According to HSEsol, tetragonal Al4 Ru1 Sc5 (space group No. 123) has a density of states N(E) averaged over approximately E_F ± 0.2 eV of 0.299 states/eV per atom.
According to HISS, Cu3AlS4 (space group I-42m) (+1.5% uniaxial strain along [001]) has a density of states N(E) averaged over approximately E_F ± 0.2 eV of 0.542 states/eV per atom.
At the HISS level, orthorhombic As1 Ni1 Te1 (space group No. 31) (on the lattice of NiAsSe) shows a density of states N(E) averaged over approximately E_F ± 0.2 eV of 0.350 states/eV per atom.
At the HSEsol level, BaSr4Ca (space group P4/mmm) shows a density of states N(E) averaged over approximately E_F ± 0.2 eV of 0.907 states/eV per atom.
At the HISS level, rhombohedral N1 Ti3 (space group No. 167) shows a density of states N(E) averaged over approximately E_F ± 0.2 eV of 0.476 states/eV per atom.
At the LDA level, rhombohedral ordered NbAs0.5P0.5 (space group No. 160) shows a density of states N(E) averaged over approximately E_F ± 0.2 eV of 0.801 states/eV per atom and a Fermi-surface average of v_F of 4.440 10⁵ m/s.
At the PBEsol level, IrB (space group P4/nmm) shows a density of states N(E) averaged over approximately E_F ± 0.2 eV of 0.318 states/eV per atom, a Fermi-surface average of v_F of 5.408 10⁵ m/s, a Drude plasma energy ħω_p averaged over directions of 5.140 eV, a Drude ħω_p (ab-plane component) of 5.760 eV, an intraband plasma frequency ω_p (E ∥ c) of 3.592 eV and a bulk resistivity × MFP, directional mean of 11.39 10⁻¹⁶ Ω m².
According to r2SCAN, orthorhombic Al1 S4 W1 (space group No. 65) has a density of states N(E) averaged over approximately E_F ± 0.2 eV of 0.569 states/eV per atom.